Simulation summary

- amorphous phase of In-Ga-Zn-O with 2:1:1 cation stoichiometry, Zn atom (bonded to 4 O; 3.40 Å from the defect) at interstitial H (charge -1; as a hydroxyl; nearest metals In at 2.6 Å, In at 2.6 Å, Ga at 2.6 Å, In at 3.0 Å and In at 3.1 Å): HSE06 on r2SCAN geometries (remark: such values missed their lab check; a learned potential made the glass; it may ionize in a larger cell; metals trap two of the electrons, and in HSE06 such forms are almost never as stable as charge +1; includes a lasting rearrangement of the glass) ⁶⁷Zn quadrupolar coupling constant C_Q 18.5 MHz
- underdense amorphous InGaZnO₄ of density 5.53 g/cm³, Zn atom (bonded to 4 O; 3.06 Å from the defect) at an O vacancy holding one H (charge +1; as H on metal; the missing O was bonded to 1 Ga and 2 Zn; nearest metals Ga at 1.7 Å, Zn at 1.8 Å, Zn at 2.4 Å, Zn at 3.3 Å and Zn at 3.4 Å): LAK on r2SCAN geometries (remark: such values missed their lab check; a learned potential made the glass) ⁶⁷Zn quadrupolar coupling constant C_Q 18.2 MHz
- amorphous phase of In-Ga-Zn-O with 1:1:2 cation stoichiometry, Zn atom (bonded to 4 O at 1.90 to 2.12 Å), defect-free, quenched sample 3: r2SCAN with semicore states (remark: such values missed their lab check; a learned potential made the glass) ⁶⁷Zn quadrupolar coupling constant C_Q -24.0 MHz
- amorphous In-Zn-O with In:Zn = 2:1, Zn atom (bonded to 4 O; 3.33 Å from the defect) at an O vacancy (charge 0; the missing O was bonded to 2 In and 2 Zn; nearest metals In at 1.7 Å, Zn at 2.2 Å, In at 2.4 Å, Zn at 2.6 Å and Zn at 3.3 Å): DFT-r2SCAN (remark: such values missed their lab check; a learned potential made the glass) ⁶⁷Zn quadrupolar coupling constant C_Q 21.3 MHz, EFG asymmetry parameter η 0.76
- amorphous In-Ga-Zn oxide (In:Ga:Zn = 3:1:2), Zn atom (bonded to 4 O at 1.90 to 2.05 Å) (the higher in coupling of 2 such), defect-free, quenched sample 4: HSE06 on r2SCAN geometries (remark: such values missed their lab check; a learned potential made the glass) ⁶⁷Zn quadrupolar coupling constant C_Q 25.0 MHz
- amorphous Ga-Zn oxide (Ga:Zn = 1:5), Zn atom (bonded to 4 O; 3.81 Å from the defect) at interstitial H (charge -1; as a hydroxyl; nearest metals Zn at 2.5 Å, Zn at 2.6 Å, Zn at 2.7 Å, Zn at 3.0 Å and Zn at 3.0 Å): DFT-r2SCAN (remark: such values missed their lab check; a learned potential made the glass; it may ionize in a larger cell; metals trap two of the electrons, and in HSE06 such forms are almost never as stable as charge +1) ⁶⁷Zn quadrupolar coupling constant C_Q -9.6 MHz, EFG asymmetry parameter η 0.85
- amorphous phase of In-Ga-Zn-O with 1:1:4 cation stoichiometry, Zn atom (bonded to 4 O at 1.90 to 2.07 Å), defect-free, quenched sample 4: HSE06 on r2SCAN geometries (remark: such values missed their lab check; a learned potential made the glass) ⁶⁷Zn quadrupolar coupling constant C_Q -25.2 MHz
- amorphous In-Ga-Zn oxide (In:Ga:Zn = 1:3:6), Zn atom (bonded to 4 O at 1.92 to 2.01 Å), defect-free, quenched sample 3: DFT-r2SCAN (remark: such values missed their lab check; a learned potential made the glass; the sign means little, as η is near 1) ⁶⁷Zn quadrupolar coupling constant C_Q -13.1 MHz, EFG asymmetry parameter η 0.97
- amorphous In-Zn-O with In:Zn = 1:3, Zn atom (bonded to 4 O at 1.87 to 2.07 Å), defect-free, quenched sample 4: DFT-r2SCAN (remark: such values missed their lab check; a learned potential made the glass) ⁶⁷Zn quadrupolar coupling constant C_Q -22.1 MHz, EFG asymmetry parameter η 0.88
- amorphous phase of In-Ga-Zn-O with 1:3:2 cation stoichiometry, Zn atom (bonded to 4 O; 2.70 Å from the defect) at an O vacancy (charge 0; the missing O was bonded to 2 In and 1 Ga; nearest metals Ga at 1.6 Å, In at 1.7 Å, In at 2.2 Å, Zn at 2.7 Å and Ga at 2.7 Å): DFT-r2SCAN (remark: such values missed their lab check; a learned potential made the glass; the sign means little, as η is near 1) ⁶⁷Zn quadrupolar coupling constant C_Q 21.5 MHz, EFG asymmetry parameter η 0.93
- amorphous In-Zn-O with In:Zn = 1:1, Zn atom (bonded to 4 O; 2.28 Å from the defect) at an O vacancy (charge +2; the missing O was bonded to 1 In and 3 Zn; nearest metals Zn at 2.3 Å, Zn at 2.3 Å, Zn at 2.5 Å, In at 2.5 Å and Zn at 3.0 Å): LAK on r2SCAN geometries (remark: such values missed their lab check; a learned potential made the glass; the sign means little, as η is near 1) ⁶⁷Zn quadrupolar coupling constant C_Q -18.9 MHz
- amorphous Ga-Zn oxide (Ga:Zn = 1:2), Zn atom (bonded to 4 O; 3.34 Å from the defect) at interstitial H (charge -1; as a hydroxyl; nearest metals Ga at 2.3 Å, Zn at 2.4 Å, Ga at 2.7 Å, Ga at 2.8 Å and Zn at 2.9 Å): LAK on r2SCAN geometries (remark: such values missed their lab check; a learned potential made the glass; metals trap two of the electrons, and in HSE06 such forms are almost never as stable as charge +1) ⁶⁷Zn quadrupolar coupling constant C_Q -35.2 MHz
- amorphous phase of In-Ga-Zn-O with 4:2:3 cation stoichiometry, Zn atom (bonded to 4 O; to 5 O without the defect; 2.33 Å from the defect) at an O vacancy holding one H (charge -1; as H on metal; the missing O was bonded to 1 In, 1 Ga and 2 Zn; nearest metals Zn at 1.6 Å, In at 2.0 Å, In at 2.2 Å, Zn at 2.3 Å and Ga at 3.0 Å): HSE06 on r2SCAN geometries (remark: such values missed their lab check; a learned potential made the glass; it may ionize in a larger cell; metals trap two of the electrons, and in HSE06 such forms are almost never as stable as charge +1) ⁶⁷Zn quadrupolar coupling constant C_Q 16.1 MHz
- amorphous In-Zn-O with In:Zn = 1:2, Zn atom (bonded to 4 O at 1.92 to 2.02 Å), defect-free, quenched sample 1: r2SCAN with semicore states (remark: such values missed their lab check; a learned potential made the glass) ⁶⁷Zn quadrupolar coupling constant C_Q 30.6 MHz
- amorphous phase of In-Ga-Zn-O with 2:1:2 cation stoichiometry, Zn atom (bonded to 4 O at 1.95 to 1.99 Å), defect-free, quenched sample 1: r2SCAN with semicore states (remark: such values missed their lab check; a learned potential made the glass) ⁶⁷Zn quadrupolar coupling constant C_Q -10.9 MHz
- amorphous In-Zn-O with In:Zn = 1:5, Zn atom (bonded to 4 O; 3.61 Å from the defect) at an O vacancy holding one H (charge +1; as H on metal; the missing O was bonded to 4 Zn; nearest metals Zn at 2.0 Å, Zn at 2.1 Å, Zn at 2.2 Å, Zn at 2.6 Å and Zn at 3.6 Å): DFT-r2SCAN (remark: such values missed their lab check; a learned potential made the glass; includes a lasting rearrangement of the glass) ⁶⁷Zn quadrupolar coupling constant C_Q 23.3 MHz, EFG asymmetry parameter η 0.31